Calculated properties

| Crystal | Symmetry | Method | Formation energy [eV per atom] |
|---|---|---|---|
| CoLa3O6S3W | P63/m | DFT (r2SCAN) | -2.69 |